Within r2SCAN, monoclinic Co<sub>2</sub>Rh<sub>4</sub>Pt<sub>3</sub> [C2/m, No. 12] is found to have a Co-site V<sub>zz</sub> of 3.95 ×10²¹ V/m², an asymmetry parameter of the electric field gradient at Co of 0.61, a modulus of the cobalt nuclear quadrupole coupling e²Qq/h of 40.2 MHz and a position of the highest-frequency peak in the cobalt NQR spectrum of 8.26 MHz.
orthorhombic La<sub>2</sub>ScSbO<sub>7</sub> [Imma, No. 74] was studied in r²SCAN shifted to the HSE06 gap, where its direct absorption edge (α = 1 μm⁻¹) equals 4.72 eV, its calculated excess of the optical onset over the energy gap equals 0.22 eV, its direct absorption edge (α = 10 μm⁻¹) equals 5.83 eV, its absorption coefficient at 589 nm from direct transitions equals 0.00 per μm and its maximum theoretical PV efficiency for a 0.5-micrometer-thick absorber (direct absorption only) equals 0.0 %.